According to PET-MAD-S 1.6 (machine-learned potential), V2MoN3 in R32 (on the lattice of Ta2MoN3) has a lowest Γ-point phonon frequency excluding acoustic modes (imaginary reported as negative) of 205.3 cm⁻¹. At the r²SCAN level, Pd$_3$Au$_2$Sn in P2/m, no. 10 shows a mean density of states in a window of roughly ±0.4 eV centred on E$_F$ of 0.303 states/eV per atom and a highest Gamma-point phonon wavenumber of the calculated cell of 184.6 cm⁻¹. According to GGA-PBEsol, TiRhSi in Pnma, no. 62 (remark: without LO-TO splitting) has a highest-frequency Γ mode without LO–TO splitting of 419 cm⁻¹. According to GGA-PBEsol, Y2Rh4AlGa3 in Amm2 has a mean density of states in a window of roughly ±0.4 eV centred on E$_F$ of 0.476 states/eV per atom, a Hill shear modulus of 43.55 GPa, an E$_{VRH}$ of 117.6 GPa, a highest Gamma-point phonon wavenumber of the calculated cell of 363.3 cm⁻¹, an energy of mixing ΔE$_{mix}$ (reference states: YRh$_2$Ga$_2$ and YRh$_2$Al$_2$, both in space group I4/mmm) of -5.322 meV per atom and a ν$_{VRH}$ of 0.350. At the HSE12 level, CsNaTeBr$_4$Cl$_2$ in C2, no. 5 shows an elastic-constant Debye temperature T$_D$ of 97.22 K. According to r²SCAN, Mn$_2$CoAl$_3$ in P4/mmm, no. 123 has a volume of 13 Å3/atom. According to r²SCAN+SOC, Mg$_2$Zn$_3$STe$_4$ in R3m, no. 160 has a calculated smallest valence-to-conduction band gap at the same k-point of 1.493 eV. According to DD-r²SCANH, Rb4HClBr2 in P2/m (-2% uniaxial strain along [001]) has a calculated E$_{gap}$ of 6.5 eV.